Computed values

1. β-Si$_3$N$_4$(0001) (6.0 NH$_2$/nm², 6.0 NH/nm²), N atom (in AlClH2N; bonded to 2 H and Al; accepting an H bond from N, donating an H bond to N) of the adsorbed product of the step N-AlMeCl* + NH3 → N-AlCl(NH2)* + CH4 (earlier: AlMe2Cl monomer binds at N-H and loses Me as CH4), surface coverage 0.67 nm⁻²: r2SCAN+rVV10 (remark: the product may have lower forms) bond distance R(N–H) 1.01 Å, bond distance R(N–Al) 1.82 Å, hydrogen-bond distance to the H of the donor N–H group 1.93 Å, d(H···N) of the donated H-bond 2.05 Å, vertical distance above the highest heavy atom of the adsorbate-free surface 0.7 Å
2. bare Mo(110), N atom (in NH; bonded to H, and to 3 Mo of the surface) of the adsorbed product of the step NH2* → NH* + H* (earlier: NH2 is adsorbed alone), coverage 0.89 per nm²: r2SCAN+rVV10 (remark: the product may have lower forms) bond distance R(N–H) 1.02 Å, minimum N–Mo bond distance to the substrate 2.08 Å, max. N-Mo bond length (adsorbate-substrate) 2.11 Å, vertical distance above the highest heavy atom of the adsorbate-free surface 1.3 Å